Computed values

SrPt2CuSi2(10-10) surface (space group P-3m1, #164), slab thickness = 3.6 Å
functional: HSE06
remark: doubtful: it includes the strain energy of another functional's geometry
surface energy: 1.62 J/m²

Sc3Sn (space group Pm-3m, #221)
functional: PBEsol
Poisson's ratio (Hill average): 0.293
longitudinal speed of sound in a polycrystal: 4.898 km/s
transverse speed of sound in a polycrystal: 2.650 km/s
elastic Debye temperature: 314.4 K

CaCu6Sb4 (space group P3, #143), neutral calcium on the antimony site (Ca_{Sb}) (9-fold site), 33 atoms/cell
functional: r2SCAN
mean outward shift of the defect site's first shell of neighbours: 0.240 Å
largest shift of a host atom: 0.390 Å

ZrNb2N3 (space group R32, #155), neutral zirconium on the niobium site (Zr_{Nb}) (site 2 of 2), 48 atoms/cell
functional: HSE12
density of states within about 0.4 eV of the Fermi level: 0.237 states/eV per atom